DFT results

Crystal	Space group	Case	Theory	Remark	Result
PdBaSi (001) surface	P2_13	thickness t = 10.0 Å	GGA-PBEsol	-	surface energy σ 1.0 J m-2
SnMgK2Te4	I-42m	-	DFT-LDA	-	calculated band gap E_g 0.7 eV
LiMnBO3	P-6	Pb substituting for Li, 1 in 6	BEEF-vdW	not the ground state	total spin magnetic moment of the cell 29 μ_B; maximum local spin moment 4.486 μ_B
HfSHBr	R3m	freestanding sheet, 2L	MACE-MPA-0+D3(BJ) (machine-learned potential)	-	cleavage energy 0.4 J m-2
CdHg2Zn2Se5	I-4m2	(100) surface, 4.2 Å film	DFT-LDA	-	EA 4.0 eV
ZnHgTe2 (100) surface	Pmn2_1	thickness t = 4.4 Å	r2SCAN+rVV10	-	valence band maximum below the vacuum level 5.4 eV
HgBa2Sb2 (100) surface	Cmc2_1	thickness t = 7.3 Å	HSEsol	-	valence band maximum below the vacuum level 4.0 eV
AuCsTeSe2 (001) surface	C2/c	thickness t = 3.6 Å	HSE	-	surface energy σ 0.1 J m-2
D1a Ni4W (101) surface	-	thickness t = 11.9 Å	HSE	-	calculated band gap E_g 0.0 eV
Ta3Ni2	I4/mmm	neutral Ta vacancy (13-fold site), 25-atom cell, Ta-rich	r²SCAN	-	ΔE_f 3.5 eV
Cr3Ge	Pm-3n	tin incorporated on the germanium sublattice, 1 in every 8 substituted	r²SCAN	-	density of states within about 0.4 eV of the Fermi energy 0.738 states/eV per atom
GdSn2	Cmcm	(010) surface, 8.1 Å film	MACE-MPA-0 (machine-learned potential)	-	surface energy σ 0.9 J m-2
Rb4In2S5	P-1	-	HSE	-	calculated widest DOS gap near the Fermi level E_F 3.147 eV; calculated electronic gap between occupied and empty levels 3.147 eV
FeRu2Ta	Fm-3m	neutral iron-on-tantalum antisite defect, 32-atom host supercell	r²SCAN	-	average outward displacement of the defect's nearest neighbors -0.029 angstrom; greatest distance moved by any host atom 0.029 angstrom
Mo6Ta5Zr	C2/m	neutral vacancy on the molybdenum sublattice (14-fold site), 24-atom host supercell	HSE	-	density of states within about 0.4 eV of the Fermi energy 0.802 states/eV per atom
CaMg3	P63/mmc	-	GGA-PBEsol	-	formation energy -0.1 eV per atom
BiBa7Sb2O2	I4/mmm	neutral hydrogen in an interstitial position, 24-atom host supercell	GGA-PBEsol	-	density of states within about 0.4 eV of the Fermi energy 0.301 states/eV per atom
TiLiRb2Cl6	P-3m1	-	SOGGA	-	magnetic moment 0.1 μB/atom
In3Te4	R-3m	Mg substituting for In (site 2 of 2), 1 in 12	r2SCAN+D3(BJ)	-	length of lattice vector a 4.273 angstrom; c-axis lattice parameter 41.06 angstrom; average distance from the dopant site to its 6 nearest neighbors 2.988 angstrom; volumetric strain based on volume per atom -0.024 %
GaIr5NiFe5	P1	-	HSE	not the ground state; doubtful: it includes the strain energy of another functional's geometry	mixing energy relative to Fe5Ni6Ga and Fe5Ir6Ga in the C2/m structure -15.00 meV/atom
La2Pt3InSi4	C222	Ge substituting for Si (site 3 of 3), 1 in 12	SOGGA	-	density of states within about 0.4 eV of the Fermi energy 0.306 states/eV per atom
Zn11Eu	I4_1/amd	-	r²SCAN	-	formation energy -0.2 eV per atom
W3Ta	P4/mmm	zirconium incorporated on the tantalum sublattice, 1 in every 8 substituted	HISS	-	density of states within about 0.4 eV of the Fermi energy 0.346 states/eV per atom
thallium hexafluorogermanate (Tl2GeF6)	P-3m1	(11-20) slab, thickness t = 11.6 Å	HSE12	-	valence band maximum below the vacuum level 8.7 eV